Within GW (G₀W₀@r²SCAN), CaSn(BO3)2 in R-3 (start: r²SCAN) is found to have a calculated band gap of 7.02 eV.
Within PBE, tetragonal TiSiSb in P4/nmm, tetragonal is found to have a calculated band gap of 0.00 eV.